DFT results

[HSE] tetragonal Sc2GaAlN4 [P4/mmm], at p = 4.5 GPa: calculated energy band gap = 1.66 eV
[r²SCAN+SOC] hexagonal Y3CdAl3Ge2 [P-62m]: E_form = -0.61 eV per atom
[r²SCAN] orthorhombic Co2Sn3Pb [Fmm2], at p = 6 GPa: frequency of the lowest Γ-point optical mode (negative values denote imaginary frequencies) = 99.56 cm^-1
[r²SCAN] tetragonal La4SnSe3 [I4/mmm], +1.6% strain along [100], no Poisson relaxation (remark: without LO-TO splitting): highest Γ-point phonon frequency = 172 cm^-1
[r²SCAN] tetragonal CuAuCdSiTe4 [I-4]: V/N = 29.4 Å³/atom
[DD-r²SCANH] tetragonal Cs2Ca2AsBi [P4mm]: calculated lowest direct band-gap energy E_dir = 2.256 eV
[AM05] orthorhombic BaSc2S2Se2 [Cccm] (remark: doubtful: it includes the strain energy of another functional's geometry): E_form = -1.72 eV per atom
[r²SCAN+D3(BJ)-ATM] monoclinic SrBiBO4 [C2/m]: frequency of the lowest Γ-point optical mode (negative values denote imaginary frequencies) = 47.63 cm^-1, mean electronic dielectric constant ε∞ = 4.031, long-wavelength index of refraction (isotropic average) = 2.008
[GGA-PBEsol] SnB2TiS6 [R-3], +0.5% biaxial strain in the (0001) plane: V/N = 19.6 Å³/atom
[WC] cubic AgZrRuRh [F-43m]: N(E) within ~0.2 eV of EF = 1.139 states/eV per atom, avg. Fermi velocity vF = 2.481 10⁵ m/s
[HSE] InSc [P4/mmm]: calculated energy band gap = 0.00 eV
[PET-OMAD-S (machine-learned potential)] tetragonal CaTaGe [P4/nmm]: bulk modulus K = 72 GPa
[HSE] tetragonal Zn2Sc2Zr [I4/mmm]: E_form = -0.18 eV per atom
[r²SCAN+rVV10] tetragonal Ta4Si3GeS4 [I-42m] (remark: doubtful: two programs disagree under rVV10): c = 15.58 Å
[PET-MAD-S 1.6 (machine-learned potential)] trigonal In2SnSTe2 [P3m1] (remark: without LO-TO splitting): highest Γ-point phonon frequency = 148 cm^-1
[GGA-PBEsol] rhombohedral CdAl4As4Se [R3m]: V/N = 23.7 Å³/atom